Simulation summary

We ran TASK on C substituting for Si close to the interface between SiO2 and 4H-SiC(11-20) (0.6 Å into the amorphous SiO2 from interface 2, at a site bonded to 1 C + 3 O) (remark: one site in one model; involves a charge that breaks a bond of the interface's own; its depth differs with its charge; the same calculation in HSE06 missed its lab check) and found that its U_eff (q = -1) is 0.36 eV.